Ru$_6$Ga$_5$Sb (Immm) was studied in r²SCAN, where its calculated energy gap equals 0.00 eV.
Within r2SCAN+rVV10, La8IrSe4S3 (R-3m) is found to have a calculated energy gap of 0.00 eV.
Within HSE, GdSbBr$_6$ (C2) is found to have a calculated energy gap of 3.74 eV.
Ag4CdGe2S7 (Cc) was studied in HSE, where its calculated energy gap equals 1.85 eV.
Within HSE, Na3Sm2DySe6 (C2/m) (remark: 4f levels left out) is found to have a calculated energy gap of 2.56 eV.
Within HSE, Sr2GeCl6 (P21/c) is found to have a calculated energy gap of 4.57 eV.
Within HSE, C$_4$H$_4$MnN$_8$O$_2$ (P2$_1$/c) is found to have a calculated energy gap of 2.04 eV.
Within HSE, C$_{13}$H$_{19}$ClO$_4$ (P2$_1$) is found to have a calculated energy gap of 5.80 eV.
AuInI4 (I-4) was studied in HSE, where its calculated energy gap equals 2.38 eV.
Y5Ni2Te (I4/mcm) was studied in r²SCAN, where its calculated energy gap equals 0.00 eV.
C$_{36}$H$_{38}$N$_4$O$_2$ (C2) was studied in HSE, where its calculated energy gap equals 3.42 eV.
Pb$_3$Si$_2$B$_6$O$_{16}$ (P$\bar{1}$) was studied in HSE, where its calculated energy gap equals 5.29 eV.
FrAgTl (P2$_1$/m) was studied in HSE, where its calculated energy gap equals 0.00 eV.
Within r²SCAN, Ti2Mo (I4/mmm) is found to have a calculated energy gap of 0.00 eV.
Within HSE, Sr2PaScAs4 (P2/m) is found to have a calculated energy gap of 0.74 eV.
Within HSE, Ca$_2$Pd$_3$PtAs$_4$ (P$\bar{4}$m2) is found to have a calculated energy gap of 0.00 eV.
Within HSE, K3NaCr2O8 (C2/c) is found to have a calculated energy gap of 4.46 eV.
Within GW (G₀W₀@r2SCAN), orthorhombic perovskite SrZrO$_3$ (Pnma) is found to have a calculated energy gap of 5.90 eV.
Within HSE, SrZnCl4 (I41/a) is found to have a calculated energy gap of 6.06 eV.
Ag$_4$BiF$_7$ (C2/m) was studied in HSE, where its calculated energy gap equals 2.53 eV.
Within HSE, MgMn$_2$Sb$_4$O$_{12}$ (P1) is found to have a calculated energy gap of 2.72 eV.
Within HSE, Rb$_2$CdPH (P2$_1$/m) is found to have a calculated energy gap of 2.33 eV.
Within HSE, Ba2NbWN5 (Cmc21) is found to have a calculated energy gap of 2.81 eV.
Within HSE, trigonal Cu2LaScSi2 (P-3m1) is found to have a calculated energy gap of 0.00 eV.